DFT results

Calculations on MgCdZnTe2Se (space group C2) with DFT-PBEsol yield a ΔE_f of -0.60 eV atom⁻¹.